orthorhombic Mn₂RuAl₅ in Imm2 was studied in DFT-r2SCAN (remark: doubtful), where its density of states within about 0.4 eV of the Fermi level equals 0.444 states/eV per atom, its spin polarisation near the Fermi level equals 4.71 % and its largest spin moment on one atom equals 2.943 μB.

The Cd_Cu defect in tetragonal Ca₂CuN₂ in I4/mmm (1-in-9 replacement) was studied in r2SCAN+SOC, where its density of states within about 0.4 eV of the Fermi level equals 0.566 states/eV per atom.

Within DFT (LDA), the Cuᵢ[0] defect in tetragonal InGaAsSb in P-4m2 (32-atom simulation cell, with respect to the elemental phases) (remark: doubtful: it includes the strain energy of another functional's geometry) is found to have a formation energy of 1.16 eV.

Au substituting for Ni in FeNiAl2 in P4/mmm (1 in 8) was studied in HISS, where its density of states within about 0.4 eV of the Fermi level equals 0.195 states/eV per atom.